First-principles data

formula; symmetry; system; theory; remark; indium-115 quadrupole coupling constant eQV_zz/h [MHz]; Voronoi atomic spin population ρ [electrons]
indium gallium zinc oxide InGaZnO4; P2/m; Sn_Ga-O_i, Ga and Zn ordered in rows, charge 0, spin 1/2, about C1 symmetry, nucleus: In with 7 O at 2.17 to 2.38 Å, 2.38 Å from the atom with the most spin; r²SCAN on HSE06 geometries; this charge is never the stable one; 177; -0.004
cubic In2O3; -; Ni_In center, charge 0, spin 1/2, on the In site with 6 O at a mean 2.18 Å, about Ci symmetry, nucleus: In with 6 O at 2.13 to 2.24 Å, 3.27 Å from the atom with the most spin, mean of 2 alike; r²SCAN on HSE06 geometries; -; 131; 0.001